{"formula": "Ru5Ti4Ge", "sg": "No. 123", "xc": "r2SCAN", "volume [Å³/atom]": 14.2}
{"formula": "Zr2HfS4Se2", "sg": "No. 164", "case": "point defect Vac(Se)^{×}, 63-atom cell, from the pure elements", "xc": "LDA", "remark": "doubtful: it includes the strain energy of another functional's geometry", "formation energy [eV]": 2.66}
{"formula": "orpiment (arsenic trisulfide)", "case": "point defect Sb(S) (site 1 of 3), 1 in 24", "xc": "rVV10", "net spin moment of the cell [μB]": 1, "largest spin moment on one atom [μB]": 0.308}
{"formula": "Ta9As2Te16", "sg": "No. 1", "case": "close pair", "xc": "rMS-RPBEl", "density of states within about 0.4 eV of the Fermi level [states/eV per atom]": 0.408}
{"formula": "Ga2CuZr6", "sg": "No. 157", "case": "point defect Ge(Ga), 1 in 12", "xc": "PET-OMat-S (machine-learned potential)", "remark": "doubtful: it relaxed to a cell whose proportions differ from the given one's by over 8%", "substitution energy [eV]": -0.78}
{"formula": "VB3 (001) surface", "sg": "No. 12", "case": "11.0 Å film", "xc": "r2SCAN", "density of states within about 0.2 eV of the Fermi level [states/eV per atom]": 0.453}
{"formula": "magnesium sulfate (MgSO4)", "sg": "No. 82", "case": "(100) slab, 13.1 Å film", "xc": "HSEsol", "ionization energy [eV]": 9.48}
{"formula": "Ga2CuEu", "sg": "No. 63", "xc": "MACE-MPA-0 (machine-learned potential)", "volume [Å³/atom]": 19.9}
{"formula": "molybdenum ditelluride (MoTe2)", "sg": "No. 187", "case": "ultrathin sheet, 4 layers", "xc": "r2SCAN+rVV10", "calculated band gap [eV]": 1.05, "experiment": "MoTe2 (phase not stated): optical gap = 1.1 eV (monolayer, direct gap)"}
{"formula": "Ti6NiAl2", "sg": "P-62m", "case": "neutral Ti vacancy (13-fold site), 27-atom cell, from the pure elements", "xc": "r2SCAN", "formation energy [eV]": 2.86}
{"formula": "In2Pd4Ca (100) surface", "sg": "No. 140", "case": "7.9 Å film", "xc": "PBEsol", "work function [eV]": 4.38}
{"formula": "calcium fluoride (CaF2)", "sg": "No. 225", "case": "point defect Rh(Ca), 1 in 8", "xc": "r2SCAN", "calculated gap between filled and empty levels [eV]": 2.452}
{"formula": "IrLiCs2Br6", "sg": "No. 164", "case": "point defect Te(Br), 1 in 18", "xc": "DD-RSH-CAM", "remark": "doubtful", "calculated widest gap near the Fermi level [eV]": 2.618}
{"formula": "WRu3Ge4", "sg": "R3", "xc": "MACE-MPA-0 (machine-learned potential)", "volume [Å³/atom]": 14.7}
{"formula": "Ga2In6Ba", "sg": "No. 123", "xc": "PBEsol", "volume [Å³/atom]": 25.5}
{"formula": "Ti5SiO12", "sg": "No. 1", "xc": "rigid-ion Morse (force field)", "elastic Debye temperature [K]": 329.9}